Relaxed structures from a DFT study of P substituting for Si at the coincidence interface of tetragonal MoSi2(110) with O-terminated α-quartz SiO2(0001)

They can include metastable forms and reference structures, such as a clean host or a free molecule. Learned potentials proposed many of the starting structures, and made any amorphous part.

A periodic cell (Mo47O84PSi128), relaxed in r2SCAN with the first 48 atoms held:
260
Lattice="13.5521 0 0 6.7438 11.755 0 -0.2335 0.089 22.9267" pbc="T T T"
Si 16.516 5.208 0.252
Si 14.206 8.975 0.281
Si 16.353 10.419 0.336
Si 7.395 2.476 0.444
Si 11.933 5.32 0.374
Si 7.378 5.059 0.493
Si 9.69 6.48 0.521
Si 7.354 10.395 0.459
Si 11.919 10.469 0.474
Mo 9.691 11.632 0.635
Si 2.939 2.711 0.666
Mo 9.672 3.852 0.741
Mo 14.16 3.919 0.703
Mo 7.372 7.801 0.739
Mo 16.52 7.82 0.676
Mo 18.681 11.581 0.721
Si 5.207 1.284 0.845
Mo 5.17 3.839 0.82
Si 14.221 6.475 0.783
Mo 11.906 7.844 0.814
Mo 14.148 11.671 0.774
Si 9.551 1.259 0.918
Si 5.196 6.381 0.853
Si 9.777 9.135 0.862
Si 18.684 9.075 0.961
Si 13.561 1.619 1.105
Si 11.735 5.017 20.385
Si 16.52 6.663 20.63
Si 7.005 3.799 20.745
Si 12.997 10.16 20.708
Si 10.858 0.272 20.845
Si 2.146 1.629 20.866
O 11.549 3.495 20.899
Si 7.978 8.313 20.953
O 2.802 5.294 21.49
O 13.618 8.91 21.526
O 2.365 0.235 21.636
O 16.378 7.924 21.607
O 7.434 2.557 21.688
O 6.739 5.064 21.739
O 11.591 6.006 21.662
O 17.234 10.795 21.851
O 12.468 11.173 21.883
O 11.331 1.356 22
O 8.478 7.139 22.009
O 7.2 9.367 21.969
O 1.94 2.75 22.056
Si 11.523 3.014 22.494
Si 4.028 0.562 2.943
Mo 1.801 1.882 2.886
Si 8.576 3.204 2.909
Si 13.05 3.307 2.926
Si 6.303 4.482 2.926
Si 10.807 4.502 2.855
Si 15.31 4.529 2.896
Mo 8.556 5.828 2.939
Si 10.821 7.131 2.939
Si 15.356 7.148 2.921
Si 8.514 8.411 2.935
Si 13.061 8.453 2.913
Si 8.55 11.035 2.891
Si 13.07 11.02 2.901
Si 17.549 11.033 2.886
Si 8.533 0.551 3.007
Mo 6.288 1.891 3.012
Mo 10.835 1.87 2.988
Si 4.047 3.229 2.963
Mo 4.037 5.83 3.012
Mo 13.074 5.841 2.962
Si 6.311 7.116 2.977
Si 17.536 8.421 3.021
Mo 6.296 9.726 3.018
Mo 10.786 9.745 3.02
Mo 15.326 9.728 3.009
Si 13.07 0.471 3.067
Si 5.187 1.244 5.189
Si 0.67 1.256 5.21
Si 9.716 1.256 5.203
Si 2.891 2.545 5.186
Si 7.435 2.551 5.22
Si 11.94 2.556 5.215
Mo 14.204 3.841 5.198
Mo 5.165 3.858 5.227
Mo 9.692 3.857 5.206
Si 7.443 5.164 5.19
Si 11.942 5.167 5.205
Si 16.451 5.17 5.226
Si 5.147 6.463 5.213
Si 9.662 6.451 5.176
Si 14.178 6.465 5.181
Mo 7.421 7.767 5.239
Mo 11.932 7.771 5.223
Si 5.165 9.082 5.243
Si 9.677 9.083 5.203
Si 14.202 9.092 5.194
Si 7.408 10.364 5.249
Si 11.927 10.38 5.224
Si 16.432 10.373 5.211
Mo 9.648 11.709 5.215
Mo 14.178 11.696 5.236
Mo 18.703 11.689 5.244
Mo 16.45 7.769 5.25
Si 4.031 0.573 7.424
Si 4.053 3.217 7.448
Si 10.805 7.109 7.442
Si 15.324 7.136 7.45
Si 8.57 0.607 7.463
Si 13.051 0.6 7.469
Mo 1.772 1.888 7.47
Mo 6.3 1.892 7.469
Mo 10.812 1.924 7.463
Si 8.578 3.209 7.501
Si 13.059 3.198 7.528
Si 6.295 4.505 7.478
Si 10.814 4.484 7.524
Si 15.318 4.497 7.524
Mo 4.019 5.821 7.475
Mo 8.554 5.792 7.478
Mo 13.079 5.802 7.478
Si 6.292 7.121 7.5
Si 8.543 8.406 7.49
Si 13.059 8.43 7.472
Mo 6.278 9.708 7.5
Mo 10.783 9.738 7.472
Mo 15.31 9.748 7.485
Si 8.514 11.025 7.494
Si 13.052 11.047 7.499
Si 17.577 11.046 7.503
Si 17.608 8.458 7.553
Si 5.136 1.268 9.634
Si 2.929 2.501 9.615
Mo 5.149 3.855 9.603
Mo 11.959 7.751 9.65
Mo 18.691 11.684 9.649
Si 9.781 1.275 9.724
Si 14.11 1.264 9.671
Si 7.379 2.572 9.738
Si 7.461 5.101 9.728
Si 12.039 5.077 9.746
Si 9.723 6.427 9.686
Si 5.145 6.471 9.728
Si 14.185 6.458 9.703
Mo 7.465 7.721 9.732
Mo 16.441 7.831 9.705
Si 9.737 9.017 9.731
Mo 9.573 11.672 9.727
Mo 14.126 11.736 9.694
Mo 14.289 3.807 9.791
Mo 9.733 3.851 9.773
Si 2.965 5.235 9.771
Si 14.195 9.142 9.77
Si 7.343 10.322 9.779
Si 11.853 10.361 9.75
Si 16.404 10.473 9.754
Mo 18.663 9.137 10.236
Mo 11.929 2.509 10.788
Si 6.764 0.558 11.917
O 10.07 3.668 11.935
Si 15.611 3.953 11.869
Si 7.647 6.729 11.923
Si 16.648 8.74 11.933
P 8.963 11.44 11.896
Si 12.276 7.611 11.968
O 3.483 3.226 12.37
O 5.415 1.297 12.507
O 18.254 8.799 12.539
O 12.504 1.973 12.591
O 8.765 5.858 12.728
O 7.606 11.763 12.665
O 13.543 7.025 12.807
O 9.537 10.312 12.84
O 6.348 6.685 12.947
O 15.772 9.658 12.937
O 15.295 4.976 13.1
O 11.28 8.211 13.106
O 7.667 0.254 13.235
Si 9.446 4.438 13.21
Si 4.515 2.388 13.325
Si 13.404 1.024 13.523
Si 5.55 7.911 13.642
Si 14.341 6.061 13.837
Si 10.45 9.386 13.821
Si 15.251 10.814 13.944
O 5.577 3.378 14.035
O 8.255 3.616 14.012
O 10.625 4.823 14.267
O 6.673 8.864 14.32
O 3.571 1.591 14.372
O 12.438 0.112 14.453
O 0.902 1.849 14.452
O 11.529 10.367 14.506
O 16.533 11.465 14.642
O 13.24 5.277 14.704
O 15.331 6.994 14.717
O 4.449 7.333 14.659
O 9.37 8.678 14.768
Si 6.922 3.527 14.947
O 14.206 10.117 14.956
Si 2.273 1.809 15.326
Si 11.77 5.105 15.364
Si 7.881 8.709 15.402
Si 17.902 11.748 15.444
Si 16.696 7.087 15.588
Si 12.729 10.262 15.603
O 6.723 4.875 15.816
O 6.992 2.252 15.958
O 2.403 3.235 16.047
O 7.684 7.315 16.146
O 10.936 1.379 16.235
O 11.416 6.47 16.169
O 2.275 0.58 16.37
O 11.899 3.85 16.372
O 3.366 5.696 16.366
O 12.464 8.928 16.441
O 7.824 9.963 16.392
O 18.142 10.508 16.459
O 12.66 11.611 16.467
O 16.562 8.353 16.584
Si 7.275 5.952 16.883
Si 6.553 1.195 17.109
Si 2.693 4.42 17.1
Si 11.324 2.601 17.211
Si 11.955 7.597 17.196
Si 8.475 11.124 17.294
Si 17.352 9.483 17.444
O 8.62 5.354 17.542
O 14.825 4.873 17.72
O 7.907 0.765 17.901
O 6.11 6.324 17.942
O 9.996 3.106 17.99
O 13.246 7.033 17.979
O 5.394 1.803 18.064
O 10.724 8.062 18.146
O 12.473 2.068 18.219
O 3.736 3.885 18.201
O 9.702 10.533 18.174
O 7.26 11.659 18.192
O 16.248 10.344 18.27
O 4.913 8.73 18.355
Si 9.352 4.441 18.649
Si 14.17 5.949 18.741
Si 5.56 7.395 19.037
Si 15.334 11.502 18.96
Si 13.243 0.948 19.091
Si 4.535 2.769 19.051
Si 10.351 9.341 19.073
O 10.56 5.307 19.301
O 15.379 6.714 19.473
O 8.219 4.045 19.719
O 13.205 5.143 19.743
O 11.72 9.813 19.776
O 14.137 10.836 19.797
O 9.575 0.615 19.931
O 3.432 1.949 19.916
O 4.431 6.671 19.913
O 6.864 7.81 19.913
O 18.898 11.811 19.91
O 0.758 1.69 20.041
O 5.607 3.509 19.995
O 9.247 8.908 20.179

A periodic cell (Mo47O84PSi128), relaxed in r2SCAN with the first 48 atoms held:
260
Lattice="13.5521 0 0 6.7438 11.755 0 -0.2335 0.089 22.9267" pbc="T T T"
Si 16.516 5.208 0.252
Si 14.206 8.975 0.281
Si 16.353 10.419 0.336
Si 7.395 2.476 0.444
Si 11.933 5.32 0.374
Si 7.378 5.059 0.493
Si 9.69 6.48 0.521
Si 7.354 10.395 0.459
Si 11.919 10.469 0.474
Mo 9.691 11.632 0.635
Si 2.939 2.711 0.666
Mo 9.672 3.852 0.741
Mo 14.16 3.919 0.703
Mo 7.372 7.801 0.739
Mo 16.52 7.82 0.676
Mo 18.681 11.581 0.721
Si 5.207 1.284 0.845
Mo 5.17 3.839 0.82
Si 14.221 6.475 0.783
Mo 11.906 7.844 0.814
Mo 14.148 11.671 0.774
Si 9.551 1.259 0.918
Si 5.196 6.381 0.853
Si 9.777 9.135 0.862
Si 18.684 9.075 0.961
Si 13.561 1.619 1.105
Si 11.735 5.017 20.385
Si 16.52 6.663 20.63
Si 7.005 3.799 20.745
Si 12.997 10.16 20.708
Si 10.858 0.272 20.845
Si 2.146 1.629 20.866
O 11.549 3.495 20.899
Si 7.978 8.313 20.953
O 2.802 5.294 21.49
O 13.618 8.91 21.526
O 2.365 0.235 21.636
O 16.378 7.924 21.607
O 7.434 2.557 21.688
O 6.739 5.064 21.739
O 11.591 6.006 21.662
O 17.234 10.795 21.851
O 12.468 11.173 21.883
O 11.331 1.356 22
O 8.478 7.139 22.009
O 7.2 9.367 21.969
O 1.94 2.75 22.056
Si 11.523 3.014 22.494
Si 4.029 0.562 2.941
Mo 1.801 1.883 2.885
Si 8.578 3.204 2.909
Si 13.051 3.307 2.927
Si 6.304 4.482 2.925
Si 10.809 4.502 2.852
Si 15.311 4.529 2.896
Mo 8.557 5.828 2.937
Si 10.823 7.131 2.939
Si 15.357 7.148 2.922
Si 8.515 8.411 2.934
Si 13.063 8.453 2.913
Si 8.551 11.035 2.889
Si 13.072 11.019 2.9
Si 17.55 11.034 2.886
Si 8.534 0.552 3.006
Mo 6.29 1.893 3.01
Mo 10.836 1.871 2.987
Si 4.048 3.23 2.962
Mo 4.039 5.83 3.013
Mo 13.076 5.841 2.962
Si 6.312 7.117 2.976
Si 17.536 8.421 3.021
Mo 6.297 9.727 3.017
Mo 10.788 9.744 3.019
Mo 15.328 9.729 3.01
Si 13.072 0.472 3.068
Si 5.186 1.244 5.176
Si 0.673 1.257 5.213
Si 9.72 1.258 5.201
Si 2.893 2.547 5.188
Si 7.435 2.549 5.222
Si 11.943 2.557 5.219
Mo 14.205 3.845 5.196
Mo 5.168 3.854 5.227
Mo 9.696 3.858 5.205
Si 2.901 5.17 5.228
Si 7.446 5.165 5.183
Si 11.945 5.166 5.208
Si 5.148 6.464 5.21
Si 9.667 6.451 5.174
Si 14.181 6.464 5.183
Mo 7.424 7.766 5.235
Mo 11.938 7.768 5.221
Si 5.167 9.083 5.241
Si 9.681 9.083 5.201
Si 14.205 9.092 5.195
Si 7.411 10.365 5.247
Si 11.931 10.38 5.224
Si 16.434 10.374 5.211
Mo 9.651 11.71 5.208
Mo 14.178 11.7 5.238
Mo 18.703 11.691 5.244
Mo 16.451 7.769 5.254
Si 4.033 0.574 7.418
Si 10.81 7.11 7.442
Si 8.582 0.601 7.451
Si 13.059 0.603 7.474
Mo 1.778 1.903 7.46
Mo 6.324 1.905 7.487
Mo 10.81 1.925 7.468
Si 4.055 3.214 7.46
Si 8.579 3.211 7.477
Si 13.064 3.197 7.533
Si 6.297 4.518 7.46
Si 10.811 4.481 7.532
Si 15.321 4.496 7.525
Mo 4.025 5.82 7.476
Mo 8.557 5.79 7.475
Mo 13.079 5.8 7.486
Si 6.295 7.126 7.495
Si 15.326 7.134 7.454
Si 8.55 8.409 7.488
Si 13.063 8.428 7.477
Mo 6.282 9.71 7.49
Mo 10.799 9.729 7.458
Mo 15.313 9.75 7.492
Si 8.517 11.023 7.484
Si 13.057 11.049 7.503
Si 17.588 11.043 7.505
Si 17.612 8.457 7.554
Si 5.083 1.22 9.634
Mo 5.192 3.832 9.596
Mo 9.584 11.662 9.643
Si 9.837 1.24 9.744
Si 14.137 1.253 9.68
Si 2.925 2.454 9.66
P 7.346 2.573 9.701
Si 7.457 5.151 9.723
Si 9.724 6.435 9.683
Si 5.143 6.47 9.726
Si 14.187 6.456 9.71
Mo 7.458 7.735 9.72
Mo 11.958 7.75 9.656
Mo 16.445 7.828 9.709
Si 9.728 9.037 9.733
Mo 18.711 11.669 9.651
Mo 14.132 11.786 9.693
Mo 9.689 3.836 9.771
Mo 14.298 3.811 9.797
Si 12.025 5.066 9.753
Si 2.979 5.22 9.764
Si 14.195 9.144 9.771
Si 7.372 10.325 9.775
Si 11.844 10.36 9.757
Si 16.413 10.461 9.75
Mo 5.134 9.134 10.247
Mo 11.936 2.512 10.799
Si 6.752 0.544 11.937
O 10.017 3.667 11.931
Si 15.593 3.942 11.879
Si 7.636 6.727 11.911
Si 16.647 8.723 11.939
Si 8.93 11.372 11.906
Si 12.286 7.583 11.979
O 3.487 3.235 12.347
O 5.421 1.328 12.502
O 18.258 8.805 12.533
O 12.484 1.995 12.597
O 0.851 0.062 12.728
O 8.755 5.874 12.732
O 13.584 6.998 12.773
O 9.611 10.234 12.83
O 6.327 6.675 12.925
O 15.772 9.638 12.947
O 15.295 4.945 13.128
Si 9.415 4.442 13.211
O 11.313 8.126 13.159
O 7.613 0.192 13.266
Si 4.493 2.392 13.327
Si 13.383 1.039 13.546
Si 5.551 7.906 13.636
Si 14.34 6.045 13.843
Si 10.467 9.325 13.835
O 8.215 3.625 14.004
Si 15.235 10.774 13.969
O 5.534 3.374 14.075
O 3.509 1.575 14.322
O 10.597 4.812 14.271
O 6.689 8.843 14.308
O 12.389 0.136 14.459
O 14.388 1.89 14.514
O 11.548 10.307 14.526
O 13.212 5.285 14.694
O 15.327 6.975 14.729
O 4.441 7.338 14.65
O 16.5 11.457 14.662
O 9.387 8.621 14.796
Si 6.898 3.533 14.959
O 14.216 10.057 14.988
Si 2.243 1.822 15.323
Si 11.747 5.102 15.364
Si 7.891 8.703 15.402
Si 17.872 11.753 15.458
Si 16.696 7.088 15.592
Si 12.736 10.232 15.627
O 6.713 4.889 15.82
O 6.988 2.262 15.972
O 2.438 3.251 16.025
O 11.399 6.464 16.177
O 7.653 7.337 16.188
O 10.893 1.377 16.255
O 2.276 0.607 16.387
O 11.886 3.845 16.368
O 3.379 5.708 16.385
O 7.835 9.988 16.353
O 12.467 8.923 16.501
O 18.134 10.513 16.469
O 12.674 11.606 16.454
O 16.558 8.359 16.579
Si 7.268 5.954 16.897
Si 6.557 1.187 17.111
Si 2.709 4.42 17.1
Si 11.316 2.598 17.217
Si 11.945 7.578 17.216
Si 8.48 11.129 17.284
Si 17.35 9.48 17.448
O 8.62 5.351 17.539
O 14.836 4.856 17.725
O 7.913 0.758 17.899
O 9.999 3.108 18.01
O 6.106 6.299 17.967
O 13.236 6.999 17.986
O 5.397 1.783 18.074
O 12.478 2.058 18.208
O 3.749 3.876 18.198
O 10.715 8.041 18.171
O 9.704 10.521 18.16
O 7.263 11.644 18.196
O 4.913 8.718 18.349
O 16.249 10.333 18.285
Si 9.353 4.447 18.653
Si 14.174 5.929 18.746
Si 5.561 7.389 19.041
Si 15.336 11.499 18.962
Si 13.246 0.941 19.086
Si 4.541 2.759 19.052
Si 10.349 9.338 19.074
O 10.563 5.314 19.302
O 15.38 6.706 19.472
O 8.221 4.055 19.725
O 13.212 5.126 19.754
O 11.72 9.815 19.775
O 14.137 10.839 19.801
O 9.575 0.615 19.933
O 3.435 1.947 19.921
O 4.433 6.672 19.924
O 6.866 7.811 19.913
O 18.898 11.811 19.91
O 0.76 1.686 20.037
O 5.61 3.503 19.995
O 9.245 8.919 20.186

A periodic cell (Mo47O84PSi128), relaxed in r2SCAN with the first 48 atoms held:
260
Lattice="13.5521 0 0 6.7438 11.755 0 -0.2335 0.089 22.9267" pbc="T T T"
Si 16.516 5.208 0.252
Si 14.206 8.975 0.281
Si 16.353 10.419 0.336
Si 7.395 2.476 0.444
Si 11.933 5.32 0.374
Si 7.378 5.059 0.493
Si 9.69 6.48 0.521
Si 7.354 10.395 0.459
Si 11.919 10.469 0.474
Mo 9.691 11.632 0.635
Si 2.939 2.711 0.666
Mo 9.672 3.852 0.741
Mo 14.16 3.919 0.703
Mo 7.372 7.801 0.739
Mo 16.52 7.82 0.676
Mo 18.681 11.581 0.721
Si 5.207 1.284 0.845
Mo 5.17 3.839 0.82
Si 14.221 6.475 0.783
Mo 11.906 7.844 0.814
Mo 14.148 11.671 0.774
Si 9.551 1.259 0.918
Si 5.196 6.381 0.853
Si 9.777 9.135 0.862
Si 18.684 9.075 0.961
Si 13.561 1.619 1.105
Si 11.735 5.017 20.385
Si 16.52 6.663 20.63
Si 7.005 3.799 20.745
Si 12.997 10.16 20.708
Si 10.858 0.272 20.845
Si 2.146 1.629 20.866
O 11.549 3.495 20.899
Si 7.978 8.313 20.953
O 2.802 5.294 21.49
O 13.618 8.91 21.526
O 2.365 0.235 21.636
O 16.378 7.924 21.607
O 7.434 2.557 21.688
O 6.739 5.064 21.739
O 11.591 6.006 21.662
O 17.234 10.795 21.851
O 12.468 11.173 21.883
O 11.331 1.356 22
O 8.478 7.139 22.009
O 7.2 9.367 21.969
O 1.94 2.75 22.056
Si 11.523 3.014 22.494
Si 4.028 0.562 2.944
Mo 1.799 1.884 2.884
Si 8.573 3.203 2.909
Si 13.047 3.306 2.924
Si 6.301 4.48 2.929
Si 10.804 4.501 2.857
Si 15.309 4.528 2.901
Mo 8.553 5.827 2.937
Si 10.818 7.13 2.939
Si 15.354 7.146 2.923
Si 8.512 8.41 2.935
Si 13.06 8.453 2.916
Si 8.549 11.035 2.892
Si 13.069 11.019 2.903
Si 17.547 11.031 2.888
Si 8.532 0.551 3.007
Mo 6.287 1.892 3.012
Mo 10.832 1.869 2.985
Si 4.046 3.228 2.966
Mo 4.035 5.829 3.015
Mo 13.073 5.84 2.959
Si 6.308 7.115 2.979
Si 17.535 8.419 3.022
Mo 6.294 9.725 3.016
Mo 10.785 9.743 3.019
Mo 15.325 9.726 3.009
Si 13.07 0.471 3.066
Si 5.184 1.243 5.191
Si 0.666 1.254 5.212
Si 9.711 1.253 5.204
Si 2.89 2.544 5.19
Si 7.43 2.549 5.226
Si 11.938 2.555 5.214
Mo 14.199 3.844 5.192
Mo 5.16 3.859 5.229
Mo 9.687 3.856 5.203
Si 2.9 5.169 5.235
Si 7.438 5.16 5.193
Si 11.939 5.164 5.207
Si 9.659 6.449 5.176
Si 5.142 6.458 5.223
Si 14.176 6.464 5.185
Mo 7.415 7.764 5.236
Mo 11.932 7.765 5.217
Si 5.16 9.08 5.243
Si 9.674 9.081 5.203
Si 14.198 9.091 5.198
Si 7.405 10.362 5.246
Si 11.926 10.38 5.225
Si 16.429 10.372 5.214
Mo 9.645 11.708 5.204
Mo 14.177 11.694 5.233
Mo 18.698 11.685 5.238
Mo 16.448 7.764 5.255
Si 4.028 0.573 7.427
Mo 1.765 1.895 7.449
Mo 10.804 1.917 7.449
Si 10.8 7.11 7.444
Si 8.565 0.604 7.467
Si 13.049 0.598 7.466
Mo 6.298 1.895 7.469
Si 4.042 3.201 7.468
Si 8.572 3.205 7.506
Si 13.047 3.188 7.548
Si 6.284 4.497 7.491
Si 10.806 4.48 7.519
Si 15.301 4.486 7.502
Mo 4.006 5.811 7.508
Mo 8.548 5.788 7.476
Mo 13.072 5.804 7.478
Si 6.291 7.118 7.494
Si 15.315 7.136 7.457
Si 8.546 8.405 7.487
Si 13.056 8.429 7.479
Mo 6.272 9.704 7.494
Mo 10.788 9.726 7.452
Mo 15.31 9.745 7.488
Si 8.509 11.018 7.485
Si 13.047 11.046 7.503
Si 17.576 11.045 7.504
Si 17.601 8.459 7.561
Si 5.11 1.257 9.646
Mo 5.117 3.847 9.624
Mo 9.578 11.66 9.641
Mo 18.695 11.683 9.649
Si 9.791 1.283 9.724
Si 14.12 1.255 9.666
Si 2.881 2.42 9.674
Si 7.362 2.563 9.741
Mo 14.256 3.814 9.744
Si 7.466 5.095 9.733
Si 12.019 5.082 9.74
Si 9.721 6.438 9.683
Si 5.207 6.498 9.714
Si 14.15 6.458 9.728
Mo 7.473 7.718 9.724
Mo 11.944 7.762 9.651
Mo 16.45 7.787 9.703
Si 9.729 9.044 9.737
Mo 14.126 11.733 9.697
Mo 9.728 3.853 9.778
Si 14.19 9.138 9.771
Si 7.366 10.32 9.775
Si 11.84 10.372 9.752
Si 16.406 10.476 9.758
P 2.983 5.279 9.884
Mo 5.114 9.136 10.22
Mo 11.971 2.526 10.784
Si 2.254 4.124 11.743
Si 6.775 0.571 11.922
O 10.065 3.692 11.931
Si 7.661 6.738 11.922
Si 16.667 8.761 11.917
Si 8.934 11.394 11.912
Si 12.299 7.608 11.976
O 3.681 3.372 12.259
O 5.444 1.323 12.527
O 18.268 8.801 12.53
O 12.507 2.031 12.589
O 0.862 0.101 12.73
O 8.783 5.884 12.733
O 13.593 7.009 12.766
O 9.605 10.257 12.843
O 6.354 6.688 12.934
O 15.8 9.674 12.932
O 15.363 4.994 13.058
O 7.693 0.264 13.229
Si 9.461 4.461 13.214
O 11.35 8.18 13.159
Si 4.544 2.449 13.298
Si 13.384 1.066 13.549
Si 5.558 7.912 13.637
Si 14.382 6.046 13.806
Si 10.454 9.336 13.843
Si 15.245 10.808 13.947
O 8.271 3.64 14.017
O 5.592 3.379 14.096
O 3.469 1.677 14.238
O 10.646 4.844 14.264
O 6.679 8.856 14.322
O 12.368 0.146 14.424
O 14.361 1.896 14.558
O 4.455 7.329 14.648
O 11.484 10.325 14.594
O 13.27 5.26 14.662
O 15.343 6.982 14.718
O 16.49 11.449 14.713
O 9.369 8.576 14.754
O 14.172 10.085 14.905
Si 6.952 3.57 14.972
Si 2.249 1.877 15.304
Si 11.806 5.129 15.348
Si 7.895 8.735 15.4
Si 17.88 11.775 15.461
Si 16.704 7.112 15.589
Si 12.734 10.269 15.623
O 6.762 4.955 15.788
O 7.041 2.33 16.021
O 2.446 3.311 15.996
O 11.477 6.515 16.133
O 10.921 1.42 16.23
O 7.645 7.419 16.266
O 7.897 10.071 16.28
O 2.343 0.676 16.388
O 11.91 3.891 16.382
O 3.382 5.756 16.424
O 12.707 11.664 16.416
O 16.57 8.408 16.544
O 12.527 8.976 16.541
O 18.164 10.557 16.495
Si 7.28 5.995 16.907
Si 6.581 1.225 17.117
Si 2.71 4.449 17.103
Si 11.329 2.632 17.208
Si 11.976 7.617 17.209
Si 8.514 11.187 17.259
Si 17.364 9.505 17.443
O 8.63 5.387 17.548
O 14.83 4.867 17.726
O 7.922 0.771 17.913
O 10.001 3.131 17.991
O 6.103 6.289 17.976
O 13.237 7.02 18.012
O 5.404 1.797 18.075
O 10.718 8.069 18.136
O 12.474 2.082 18.214
O 3.741 3.88 18.198
O 9.705 10.549 18.163
O 7.273 11.686 18.154
O 4.913 8.716 18.34
O 16.258 10.344 18.289
Si 9.351 4.461 18.651
Si 14.172 5.936 18.752
Si 5.559 7.389 19.041
Si 15.339 11.503 18.969
Si 13.246 0.953 19.074
Si 4.538 2.767 19.052
Si 10.346 9.351 19.063
O 10.561 5.321 19.308
O 15.381 6.709 19.475
O 8.217 4.054 19.716
O 13.213 5.125 19.757
O 11.716 9.815 19.778
O 14.138 10.836 19.8
O 9.571 0.62 19.945
O 3.434 1.949 19.919
O 4.432 6.675 19.926
O 6.861 7.813 19.916
O 18.896 11.818 19.898
O 0.758 1.682 20.039
O 5.605 3.508 20.001
O 9.241 8.915 20.17
